[rev-vdW-DF2] reaction Mo((CH3)3CN)2(N(CH3)2)2* → Mo((CH3)3CN)(N(CH3)2)2* + (CH3)3CN* on Mo(110) precovered with 9.1 H per nm², 1.75 nm² cell: Mo-N separation at the saddle point for the dissociating bond = 3.52 Å, magnitude of the TS imaginary frequency with the slab atoms held fixed = 109 1/cm, Bader charge on the adsorbate in the transition state (net) = -1.49 e, zero-point energy correction to the forward activation energy = -0.02 eV
[rev-vdW-DF2] the reaction Mo((CH3)3CNH)(NH3)* → Mo(NH3)* + (CH3)3CNH* on Mo/N-terminated β-Mo2N(001): Mo-N separation at the saddle point for the dissociating bond = 3.12 Å, magnitude of the TS imaginary frequency with the slab atoms held fixed = 80 1/cm, Bader charge on the adsorbate in the transition state (net) = -0.20 e, zero-point energy correction to the forward activation energy = -0.03 eV